When Hg₃MnSe₄ (P4̄3m) ((001)-layered antiferromagnetic order) is calculated with PBEsol, the magnetic moment per atom is 0.00 μB per atom.
We ran PBEsol on MgHgTe2 (Pmn21) (+0.75% uniaxial strain along [010]) and found that its volume is 34.0 Å^3/atom.
When NiMnFe₂Ge₈ (Immm) is calculated with PBEsol, the density is 6.746 g/cm3, the mean nearest-neighbour distance is 2.296 Å, the lattice parameter along the a axis is 5.915 Å, the unit cell dimension b is 8.189 Å, the lattice parameter c is 8.195 Å and the ⟨d⟩ from the Mn site to its 6 NNs is 2.311 Å.
We ran HSE06 on ordered TiFeRhAl₀.₅Ga₀.₅ (P4̄m2) and found that its formation enthalpy is -0.67 eV/atom.
We ran MACE-MPA-0 (machine-learned potential) on CoCu₂I₄ (Fmm2) ((001) biaxial strain, ε = +0.75%) and found that its E(ε) − E(0) is 0.234 meV atom⁻¹ and its mean in-plane stress (negative in compression) is 0.155 GPa.
When Bi₅Ga (C2/c) (at 6 GPa) is calculated with LDA (VWN), the computed bandgap is 0.00 eV.
When Rb2CuAuC4 (P4/mmm) is calculated with r2SCAN+D3(BJ), the formation enthalpy is 0.20 eV/atom.
When Pd₇Ta₆ (R3̄m) (constrained to the Ta₆Ni₇ lattice) is calculated with EAM (force field), the elastic constant C11 is 580.5 GPa, the elastic constant C12 is 395.8 GPa, the elastic constant C13 is 364.5 GPa, the elastic constant C33 is 637.1 GPa and the elastic constant C44 is -4.65 GPa.